| Crystal | Symmetry | Method | Result |
|---|---|---|---|
| PtZn<sub>7</sub> | Fm-3m, no. 225 | DFT-PBEsol | volume 13.8 Å3/atom |
| ScPd2Ga | Cmcm | MACE-MPA-0 (machine-learned potential) | compression modulus 104 GPa |